* LuAG garnet: DFT (r2SCAN) magnetic moment 0.00 μB/atom
* monoclinic Ca2Al3Ge (No. 8), spin-orbit: if heavy: phonons alone in r2SCAN, at 300 K phonon-limited resistivity at 300 K 46.34 μΩ cm, mean free path of electrons at 300 K 5.0 nm
* monoclinic zinc indium telluride (No. 10): r2SCAN+rVV10 volume 32.8 Å³/atom
* tetragonal Cd4BeS5 (No. 82): phonons at Γ and the response to a field (r2SCAN+rVV10) static permittivity, as AMSET was given it 8.9, polar phonon's effective energy 38 meV